Simulation summary

amorphous InGaZnO4 of low density (5.24 g/cm³), O atom (bonded to 1 In, 1 Ga and 1 Zn at 1.96 to 2.03 Å), defect-free, quenched sample 2 by HSE06 on r2SCAN geometries (remark: such values missed their lab check; a learned potential made the glass) => quadrupole coupling C_Q of ¹⁷O -3.95 MHz